Within DFT (PBEsol), rhombohedral HfPbSi₄N₈ [#160] is found to have an energy relative to the composition-weighted average of HfSi₂N₄ and PbSi₂N₄ in their R3m forms of 47.73 meV/atom.